Simulation summary

At the r2SCAN+U level, Na2Ca3V2F12 in Cm shows an atomic volume of 13.8 Å³/atom.

According to PBE, orthorhombic PrBaLiTe3 in Cmcm, No. 63 has an atomic volume of 34.6 Å³/atom.

According to r2SCAN+rVV10, RaSr2Bi2 in Pnma has an atomic volume of 42.6 Å³/atom.

At the r²SCAN level, monoclinic Be3Cl2F4 in C2/c, No. 15 shows an atomic volume of 14.7 Å³/atom.